- sodium rhodium fluoride NaRhF₆ in Fm3̄m, (001) face, d_slab = 12.5 Å: PBEsol net magnetization 0.25 μB/atom